Computed values

Cr5 Ga4 Se12 in P2/m, no. 10 by r²SCAN+rVV10 => cell volume per atom 22.2 Å^3/atom
As1 Se2 Tl1 Zr2 in R-3m, no. 166 by r²SCAN+rVV10 => cell volume per atom 23.8 Å^3/atom
Ga1 La1 Sb2 in C2221, no. 20 by r²SCAN+rVV10 => cell volume per atom 27.6 Å^3/atom
MgTiON in P4/nmm by r²SCAN => cell volume per atom 9.4 Å^3/atom